## amorphous SiO2 with 4.1 OH per nm², band of the O-H stretch of hydrogen-bonded OH bonded to Si (the higher in wavenumber of 2 such; one mode per cell) at the reacting site before the step O-H* + O-MoCl4* → (O)2MoCl3* + HCl (earlier: MoCl5 binds at O-H and loses Cl as HCl), 1.5 nm² cell
r2SCAN+rVV10 results
remark: not checked against measurements; one small patch, and a learned potential made the glass
IR band intensity per simulation cell (electric field along the surface normal): 3.5 km/mol